With r2SCAN+rVV10, we obtain for the reaction AlMe2(OiPr) → C5H12AlO* + H* (by C-H scission, with the H going to the surface's N; AlMe2(OiPr) = isopropoxodimethylaluminium) on bare TiN(100) surface (1.16 nm² cell) a QTAIM charge of the reacting Ti atom at the transition state of 1.87 e, a QTAIM charge of the reacting N atom at the transition state of -1.72 e, a QTAIM charge of the reacting C atom at the transition state of -0.37 e and a QTAIM charge of the reacting H atom at the transition state of 0.36 e. With r2SCAN+rVV10, we obtain for the etch step CF4(g) → CF3 (on 1 O) + F (on 1 Ti) (CF4 breaking its C-F bond) on bare anatase TiO2 (101) slab (1.16 nm² cell) a Bader atomic charge of the reacting titanium atom in the transition-state structure of 2.38 e, a Bader atomic charge of the reacting oxygen atom in the transition-state structure of -1.05 e, a Bader atomic charge of the reacting carbon atom in the transition-state structure of 2.49 e and a Bader atomic charge of the reacting fluorine atom in the transition-state structure of -0.63 e.